DFT results

Li2GeSSe2 (Cmc21, no. 36) was studied in PBEsol, where its calculated bandgap equals 1.73 eV.